crystal & case & theory & C–O distance in the transition state, breaking bond [Å] & transition-state imaginary-mode wavenumber with immobile slab atoms, sign dropped [cm-1] & q$_{ads}$(TS), net Bader charge [e] & E$_{ZPE}$(TS) − E$_{ZPE}$(IS) [eV] \\
\hline
the reaction CH3C(O)2CHC(CH3)O* → acac* + O* on Pt(111) & acac: acetylacetonate & rev-vdW-DF2 & 1.88 & 252 & -0.80 & -0.04 \\
OCHC(C)CHO(a) → CHC(C)CHO(a) + O(a) on the Ir(100) facet & - & rev-vdW-DF2 & 2.02 & 366 & -1.14 & -0.14 \\
HCOOH* → HCO* + OH* step on acac-precovered Ru(10-15) (1.8 acac nm⁻²) & 1.69 nm² cell, acac: acetylacetonate & rev-vdW-DF2 & 2.01 & 278 & -0.67 & -0.08 \\
reaction CH$_{3}$OH* → CH$_{3}$* + OH* on Mo/Si-terminated tetragonal MoSi$_{2}$(110) & - & rev-vdW-DF2 & 2.06 & 465 & -0.50 & -0.16 \\